vanadium cadmium iodide (VCdI₄) [No. 12]; vdW-DF-C09; energy of formation: -0.93 eV per atom
intermetallic ErAgIn [No. 189]; MACE-MPA-0 (machine-learned potential); energy of formation: -0.39 eV per atom
Al9Ga3N2 [P-3m1]; r2SCAN+D3(BJ); energy of formation: -0.06 eV per atom
intermetallic Au₂Ag₃ [No. 71]; r2SCAN meta-GGA; energy of formation: -0.07 eV per atom
Y₃Si₅N₉O [No. 57]; SevenNet-0 (machine-learned potential); energy of formation: -1.59 eV per atom
CdTaNi2 [P4/mmm]; r2SCAN meta-GGA; energy of formation: -0.12 eV per atom
strontium cobalt palladium oxide (SrCoPdO₆) [No. 149]; DFT (PBEsol); energy of formation: -1.16 eV per atom
Sr2FeTaO6 [P4/mmm]; mBEEF; energy of formation: -2.86 eV per atom
intermetallic Ni₃Fe [No. 194]; DFT-LDA; energy of formation: -0.05 eV per atom
zirconium hafnium silicide (ZrHfSi) [No. 139]; DFT (PBEsol); energy of formation: -0.72 eV per atom
nickel silver copper antimonide (Ni₃AgCu₂Sb₂) [No. 160]; MACE-MPA-0 (machine-learned potential); energy of formation: 0.07 eV per atom
ZrHf₂Se₄Te₂ [No. 156]; rev-vdW-DF2; energy of formation: -1.18 eV per atom
ordered Sr₁.₅Ca₁.₅Zn [No. 25]; DFT (PBEsol); energy of formation: -0.08 eV per atom
ordered CdS₀.₂₅Se₀.₂₅Te₀.₅ [No. 12]; PET-OMat-S (machine-learned potential); energy of formation: -0.36 eV per atom
intermetallic NbPd₃Au₅ [No. 44]; MS0 (remark: doubtful: it includes the strain energy of another functional's geometry); energy of formation: -0.20 eV per atom
intermetallic TaW₂Mo₁₃ [No. 123]; HSE06 hybrid DFT; energy of formation: -0.04 eV per atom
ordered Sb₂S₁.₅SeTe₀.₅ [No. 156]; MACE-MPA-0+D3(BJ) (machine-learned potential); energy of formation: -0.29 eV per atom
LaGe₄C₄ [No. 187]; SCAN (remark: doubtful: it includes the strain energy of another functional's geometry); energy of formation: 0.74 eV per atom
intermetallic AlMo₃ [No. 225]; PET-OMat-S (machine-learned potential); energy of formation: 0.01 eV per atom
C2H8AtN [C2/m]; r2SCAN+D4; energy of formation: -0.30 eV per atom
WPd2Ni2 [C2/m]; RPA@r2SCAN; energy of formation: -0.05 eV per atom
Mg₄Zn₂STe₅ [No. 156]; HSE06 hybrid DFT; energy of formation: -0.76 eV per atom
W3Ta2TiAl2 [Pm]; HSE06 hybrid DFT; energy of formation: -0.12 eV per atom
CuOF [No. 33]; r2SCAN+D3(BJ); energy of formation: -0.92 eV per atom